DFT results

- monoclinic hafnium dioxide, nearest-neighbor H_{i}–F_{i} pair, net magnetization 0 μB (q = 0), 1 μB (q = -1): HISS (remark: one charge is never the lowest (negative U); from an extrapolated curve; such barriers missed their lab check, and real ones can be far lower) classical electron capture barrier at charge 0 from the configuration coordinate diagram 0.15 eV, ΔE_b for e⁻ capture (Marcus), initial charge state 0 0.16 eV